Calculated properties

SnGeZrF8 (space group Cm)
functional: r2SCAN-L
remark: doubtful: it includes the strain energy of another functional's geometry
formation energy: -2.93 eV per atom

Ti7Ni3 (space group P63mc)
functional: HSEsol
computed band gap: 0.00 eV